{"compound": "RhSe", "space_group": "P6_3/mmc, hexagonal", "method": "r2SCAN", "ΔE_f [eV atom⁻¹]": -0.30}